Computed values

| formula | symmetry | system | method | result |
|---|---|---|---|---|
| NbFeB | P6̄2m | - | DFT (LDA) | density of states within about 0.2 eV of the Fermi level 0.675 states/eV per atom |
| LiC | P6̄m2 | - | DFT-PBEsol | density of states within about 0.2 eV of the Fermi level 0.334 states/eV per atom; energy relative to the Immm structure 1520 meV/atom |
| TaHfSe₄ | P6̄m2 | - | r2SCAN+D3(BJ) | density of states within about 0.2 eV of the Fermi level 0.431 states/eV per atom |
| Ni3Zn3Ge2 | Pmm2 | +1.12% shear strain between [001] and [010] | DFT (r2SCAN) | density of states within about 0.2 eV of the Fermi level 0.373 states/eV per atom; energy relative to the unstrained cell 0.231 meV/atom; shear stress 0.520 GPa |
| Hf₃ZrCN₃ | Pmm2 | - | LAK | density of states within about 0.2 eV of the Fermi level 0.274 states/eV per atom |
| Nb₃ZrN₄ | C2/m | constrained to the Hf₃ZrN₄ lattice | DFT (LDA) | density of states within about 0.2 eV of the Fermi level 0.339 states/eV per atom |
| MgY2NiCu | Cmmm | - | revPBE | density of states within about 0.2 eV of the Fermi level 0.768 states/eV per atom |
| HfSTe | - | two-dimensional structure | DFT-PBEsol | density of states within about 0.2 eV of the Fermi level 0.201 states/eV per atom |
| GeSi₂C₃ | P3m1 | - | rev-vdW-DF2 | density of states within about 0.2 eV of the Fermi level 0.241 states/eV per atom |
| VSn₂Se₆ | P3̄m1 | - | DFT (LDA) | density of states within about 0.2 eV of the Fermi level 0.411 states/eV per atom; spin polarisation near the Fermi level 65.84 %; largest spin moment on one atom 1.266 μB |
| SbNbSe₄ | Cmmm | - | DFT-PBE | density of states within about 0.2 eV of the Fermi level 0.376 states/eV per atom |
| hcp K | - | - | TPSS | density of states within about 0.2 eV of the Fermi level 0.741 states/eV per atom; mean Fermi velocity 7.916 10⁵ m/s |